Simulation summary

| compound | case | theory | average length of the stretching bonds [Å] | k∥ (Cartesian, interatomic, along the bond) [eV/Å²] |
|---|---|---|---|---|
| Si(110) with an adlayer of H | band of the Si-H stretch of SiH bonded to Ge and two Si (2 modes per cell) at the reacting site before the step H* + H* → H2(g) (at two bonded surface atoms (Si-H and Ge-H)), 1.3 nm² cell | r2SCAN+rVV10 | 1.494 | 15.9 |